When the (10-10) surface of SnSiGe2 in P63mc (14.3 Å film, hydrogen-capped) is calculated with PBEsol, the nucleus-to-nucleus film thickness excluding hydrogen atoms is 13.22 angstrom and the minimum interatomic distance excluding H atoms is 2.410 angstrom. We ran PBEsol on a (11-20)-oriented SnSi2 surface in P3m1 (H-capped slab of thickness 6.2 Å) and found that its nucleus-to-nucleus film thickness excluding hydrogen atoms is 4.272 angstrom and its minimum interatomic distance excluding H atoms is 2.343 angstrom. When a (100)-oriented Ge4Si surface in C2/m (H-capped slab of thickness 17.2 Å) is calculated with PBEsol, the nucleus-to-nucleus film thickness excluding hydrogen atoms is 16.02 angstrom and the minimum interatomic distance excluding H atoms is 2.349 angstrom. We ran PBEsol on the (100) surface of Si3GeSn2 in I-4m2 (8.3 Å film, hydrogen-capped) and found that its nucleus-to-nucleus film thickness excluding hydrogen atoms is 6.259 angstrom and its minimum interatomic distance excluding H atoms is 2.392 angstrom. We ran LDA on a (100)-oriented SiSn surface in Pmma (H-capped slab of thickness 16.6 Å) and found that its nucleus-to-nucleus film thickness excluding hydrogen atoms is 14.71 angstrom and its minimum interatomic distance excluding H atoms is 2.336 angstrom. When the (111) surface plane of cubic diamond (carbon) (H-capped slab of thickness 4.1 Å) is calculated with PBEsol, the nucleus-to-nucleus film thickness excluding hydrogen atoms is 2.522 angstrom and the minimum interatomic distance excluding H atoms is 1.529 angstrom. We ran PBEsol on a (0001)-oriented 4H-germanium surface in P63/mmc (H-capped slab of thickness 19.7 Å) and found that its nucleus-to-nucleus film thickness excluding hydrogen atoms is 17.16 angstrom and its minimum interatomic distance excluding H atoms is 2.446 angstrom. We ran PBE on a (010)-oriented SnGeSi surface in Cm (H-capped slab of thickness 4.2 Å) and found that its nucleus-to-nucleus film thickness excluding hydrogen atoms is 2.279 angstrom and its minimum interatomic distance excluding H atoms is 2.355 angstrom. When a (10-10)-oriented SiGe surface in R-3m (H-capped slab of thickness 6.9 Å) is calculated with PBE, the nucleus-to-nucleus film thickness excluding hydrogen atoms is 5.767 angstrom and the minimum interatomic distance excluding H atoms is 2.360 angstrom. When a (11-20)-oriented SnGe3 surface in R3m (H-capped slab of thickness 6.3 Å) is calculated with PBEsol, the nucleus-to-nucleus film thickness excluding hydrogen atoms is 4.272 angstrom and the minimum interatomic distance excluding H atoms is 2.445 angstrom. When a (110)-oriented zincblende tin carbide surface (H-capped slab of thickness 5.3 Å) is calculated with PBEsol, the nucleus-to-nucleus film thickness excluding hydrogen atoms is 3.542 angstrom and the minimum interatomic distance excluding H atoms is 2.159 angstrom. When a (11-20)-oriented SnGe2 surface in P3m1 (H-capped slab of thickness 6.3 Å) is calculated with PBEsol, the nucleus-to-nucleus film thickness excluding hydrogen atoms is 4.309 angstrom and the minimum interatomic distance excluding H atoms is 2.441 angstrom. When a (110)-oriented zincblende SnGe surface (H-capped slab of thickness 4.3 Å) is calculated with PBEsol, the nucleus-to-nucleus film thickness excluding hydrogen atoms is 2.108 angstrom and the minimum interatomic distance excluding H atoms is 2.607 angstrom. We ran LDA on a (11-20)-oriented GeSi3 surface in P3m1 (H-capped slab of thickness 3.8 Å) and found that its nucleus-to-nucleus film thickness excluding hydrogen atoms is 1.937 angstrom and its minimum interatomic distance excluding H atoms is 2.326 angstrom. When the (100) surface of SnSi2Ge3 in I-4m2 (6.1 Å film, hydrogen-capped) is calculated with PBEsol, the nucleus-to-nucleus film thickness excluding hydrogen atoms is 4.141 angstrom and the minimum interatomic distance excluding H atoms is 2.384 angstrom. When a (11-20)-oriented Si2GeSn surface in P3m1 (H-capped slab of thickness 4.1 Å) is calculated with PBE, the nucleus-to-nucleus film thickness excluding hydrogen atoms is 2.144 angstrom and the minimum interatomic distance excluding H atoms is 2.400 angstrom.